formula & symmetry & system & functional & remark & result \\
\hline
CF$_2$ on the clean bixbyite Y$_2$O$_3$(111) surface & - & coverage 0.52 per nm², reacted: split into CO (with O from the surface, on Y) and 2 × F (on Y), 2 C-F bonds opened & RPBE-D3//r²SCAN+rVV10 & not checked against measurements; other products may be lower & reaction energy for chemisorption from the gas, with reaction at the surface (negative = exothermic) -5.40 eV \\
O vacancy decorated with 2 H near the interface of amorphous SiO$_2$ on amorphous InGaZnO$_4$ (model no. 2) & - & in the amorphous InGaZnO$_4$, 6.6 Å away from interface 1 & HISS & one site in one model; a nearby site is lower; a lower state of another sort isn't counted; a lower structure may be missing; the passivant doesn't stay bonded at the defect; includes a wider rearrangement of the stack; an unsure charge correction; not checked against measurements & total detachment energy of 2 H to free atoms, Fermi level at the valence band edge of amorphous InGaZnO$_4$ 15.57 eV; binding energy against dissociation into 2 free H atoms (positive = bound), at E$_F$ = E$_V$ + E$_g$/2 of amorphous InGaZnO$_4$ 12.01 eV \\
SiCl$_2$OCH$_3$ adspecies on the Si termination of TaSi$_2$(10$\bar{1}$2) & - & - & optB88-vdW//rev-vdW-DF2 & the same calculation in rev-vdW-DF2 missed its lab check & formation energy with respect to gaseous CH$_4$, H$_2$O, SiH$_4$, HCl and H$_2$ -2.81 eV \\
wurtzite Zn0.67Mg0.33O with Li on 8.33% of the cation sites and compensating vacancies on 4.17% of the O sites & - & stress-free, one quasi-random Zn28Mg16Li4O46 cell & LDA & not checked against measurements & open-circuit LA velocity along c, v$_L$^D 6.62 km/s \\
Ni(CH$_3$C(O)CC(CH$_3$)O) fragment adsorbed on the (110) surface of NiAl terminated by both aluminum and nickel & - & - & RPBE//rev-vdW-DF2 & the same calculation in rev-vdW-DF2 missed its lab check & E$_f$ (vs. Ni(s), CH$_4$(g), H$_2$O(g), H$_2$(g)) 6.98 eV \\
Ti(OOH)(OH)$_2$-NHTi(OH)$_3$ dissolved in water & - & before any attack on the bond shown by the dash, its lowest tautomer has a proton moved & ωB97M-V/SMD//B3LYP-D4 & - & Ti(central)–N(leaving) Wiberg index 0.58; intrinsic atomic orbital partial charge on the central titanium atom 1.51 e; IAO charge q(N) of the leaving atom -0.94 e; HOMO level -10.706 eV; lowest virtual orbital energy ε$_L$ (possibly a diffuse state) 0.516 eV \\
amorphous In-Ga-Zn-O (In:Ga:Zn = 2:1:2) & - & Zn atom (bonded to 4 O; to 5 O without the defect; 2.46 Å from the defect) at interstitial H (charge -1; as a hydroxyl; nearest metals Zn at 2.5 Å, In at 2.6 Å, Ga at 2.6 Å, Zn at 2.6 Å and Zn at 2.7 Å) & r2SCAN & such values missed their lab check; a learned potential made the glass; it may ionize in a larger cell; metals trap two of the electrons, and in HSE06 such forms are almost never as stable as charge +1; the sign means little, as η is near 1 & C_Q (e²qQ/h) of ⁶⁷Zn 21.8 MHz; quadrupole asymmetry parameter η 0.91 \\
hydroxylated hexagonal La2O3(0001), with 10.0 OH per nm² & - & surface O atom (bonded to H and 2 La, and to Hf of the adsorbate; level with the adsorbate-free surface's top heavy atom) beside the adsorbed product of the step O-H* + O-Hf(NMe2)3* → (O)2Hf(NMe2)2* + HNMe2 (earlier: Hf(NMe2)4 binds at O-H and loses NMe2 as HNMe2), coverage 0.83 per nm² & r²SCAN ΔSCF on r²SCAN+rVV10 geometries & its lab check passed, but had no case like this; one of several forms of this termination; the surface is metastable, as it has a lower form; the substrate's O line converged slowly; the product may have lower forms; a little less sure, as it converged slowly & O 1s BE shift from the substrate signal 2.79 eV; final-state (screening) contribution to the O 1s binding energy shift from the substrate line 1.34 eV \\
RhAl & Pm-3m & free-standing 1.83 nm diameter [110] nanowire, 84 atoms per repeat, as Al42Rh42 & PBEsol on rescaled r²SCAN geometries & not checked against measurements & formation energy per atom relative to the parent bulk crystal at 0 K 0.464 eV atom⁻¹; surface excess energy based on nominal area at 0 K 2.59 J m-2 \\
reaction 5 MoO2Br2(g) + 8 SiCl4(g) + 21 H2(g) → Mo5Si3(s) + 5 SiBr2Cl2(g) + 22 HCl(g) + 10 H2O(g) & - & - & optB88-vdW//rev-vdW-DF2 & this method missed its lab check, putting depositions too far uphill & E$_{elec}$(products) − E$_{elec}$(reactants) 12.12 eV; reaction free energy ΔG(T = 200 °C, p$_i$ = 1 bar for each gas) 10.44 eV; reaction free energy ΔG(T = 300 °C, p$_i$ = 1 bar for each gas) 9.70 eV; reaction free energy ΔG(T = 400 °C, p$_i$ = 1 bar for each gas) 9.00 eV \\
amorphous In-Ga-Zn-O (In:Ga:Zn = 1:2:1) & - & Zn atom (bonded to 4 O; 3.06 Å from the defect) at interstitial H (charge -1; as H on metal; nearest metals In at 1.8 Å, Ga at 2.2 Å, Ga at 2.7 Å, Zn at 3.1 Å and In at 3.1 Å) & r2SCAN & such values missed their lab check; a learned potential made the glass; usually not the lowest form at this charge & C_Q (e²qQ/h) of ⁶⁷Zn 24.1 MHz; quadrupole asymmetry parameter η 0.20 \\
wurtzite zinc oxide & P6$_3$mc & Si replacing Zn neighboring a vacancy on the Zn sublattice, charge +1, spin 1/2, about C1 symmetry, nucleus: Zn with 4 O at 1.94 to 2.00 Å, 2.0 Å from the atom with the most spin, the higher in isotropic coupling's size of 2 such & HSE06 & the isotropic part lacks core polarization & smallest-magnitude principal value of the ⁶⁷Zn hyperfine tensor -16.9 MHz; zinc-67 hyperfine interaction along the principal axis of intermediate coupling strength -17.7 MHz; ⁶⁷Zn HFC tensor eigenvalue of greatest magnitude -22.8 MHz \\